Calculated properties

HISS run on N on O's site near the interface of SiO2 on Si(001), 1.3 Å into the amorphous SiO2 from interface 2, at a site bonded to 2 Si, Fermi level at the VBM of Si, against N2 molecules and O2 molecules (remark: one site in one model; includes a wider rearrangement of the stack; not checked against measurements) finished: defect formation energy in charge state +1 = 5.39 eV, defect formation energy in charge state 0 = 4.92 eV, defect formation energy in charge state -1 = 4.95 eV
r2SCAN+rVV10//rev-vdW-DF2 run on atomic Al adsorbed on Al-terminated θ-CuAl2(001) precovered with 8.2 F per nm², 1.83 nm² cell (remark: the same calculation in rev-vdW-DF2 missed its lab check on clean surfaces; the surface itself rearranges; may include a further rebuilding of the surface) finished: formation energy referenced to solid Al = 0.51 eV
r2SCAN+rVV10//rev-vdW-DF2 run on Cu(CF3C(O)CC(CF3)O)(vtms) adsorbed on Al/Cu-terminated η2-CuAl(001) (axes b < c < a), vtms: vinyltrimethylsilane, SiC5H12 (remark: the same calculation in rev-vdW-DF2 missed its lab check) finished: E_form (ref. Cu(s), CH4(g), SiH4(g), H2O(g), HF(g), H2(g)) = 11.42 eV
r2SCAN run on near-interface V_As in a pseudomorphic Al0.25Ga0.75As/GaAs(001) heterostructure, 0.7 Å into the GaAs from interface 1, at a site bonded to 4 Ga, Fermi level at the VBM of GaAs, against grey As (remark: one site in one model; the defect moves or rebonds away from this site; not converged with the cell's size; not checked against measurements) finished: defect formation energy in charge state -2 = 4.92 eV, defect formation energy in charge state -3 = 5.44 eV